Simulation summary

three-coordinated O vacancy next to the Mg dopant in HfO$_2$ (Δμ(O) = −4.5 eV)
functional: VASP (HSE06 single points, Freysoldt)
remark: Fermi level 2 eV below the conduction edge
energy of formation: 2.05 eV